Simulation summary

According to r2SCAN, Y3PdZn3Ge2 [P-62m, No. 189] has a lattice constant a of 6.941 Å, a lattice constant c of 4.220 Å, a density of 6.738 g/cm³, a mean distance to the nearest neighbour of 2.749 Å and a shortest distance between two atoms of 2.668 Å.
According to HSE06, the (110) face of NbW2Ge2Si4 [I4mm, No. 107] (d_slab = 9.2 Å) has a calculated band gap of 0.00 eV.
At the WC level, the (10-11) face of WPd4 [R-3m, No. 166] (d_slab = 4.8 Å) shows a density of states within about 0.2 eV of the Fermi level of 1.246 states/eV per atom.
According to LDA, CrPS3Te [C2/m] (remark: doubtful: it includes the strain energy of another functional's geometry) has a formation energy of -0.30 eV per atom.
According to r2SCAN, the (110) face of Ba2MgAu [P4/mmm, No. 123] (d_slab = 8.5 Å) has a density of states within about 0.2 eV of the Fermi level of 1.127 states/eV per atom.
At the HSE12 level, Sr5InAl8 [R-3m, No. 166] shows a density of states within about 0.4 eV of the Fermi level of 0.338 states/eV per atom.
According to HSE06, Ca substituting for Mg in Mg2MnO3 [C2/m] (1 in 8) has a calculated widest gap near the Fermi level of 3.613 eV, a calculated gap between filled and empty levels of 3.613 eV, a net spin moment of the cell of 0.000 μB and a largest spin moment on one atom of 4.424 μB.
At the PET-OMat-S (machine-learned potential) level, the (10-10) face of Ag5Al [P-3m1, No. 164] (d_slab = 10.0 Å) shows a surface energy of 0.78 J/m².
At the WC level, the (100) face of BaAu2Ga2 [I4/mmm, No. 139] (d_slab = 9.1 Å) (remark: doubtful: it includes the strain energy of another functional's geometry) shows a surface energy of 0.96 J/m².
According to optB88-vdW, Pt-site Be (BePt) in PtTe [R-3m, No. 166] (on 1 of 14 sublattice sites) (remark: doubtful: it includes the strain energy of another functional's geometry) has a substitution energy of 1.13 eV.
According to HSE06, the (100) face of Pd4AuIn [C2/m, No. 12] (d_slab = 16.8 Å) (remark: doubtful: it includes the strain energy of another functional's geometry) has a surface energy of 1.37 J/m².
According to HSE06, BaCuBiSe3 [P21/m, No. 11] has a calculated smallest direct gap of 1.512 eV.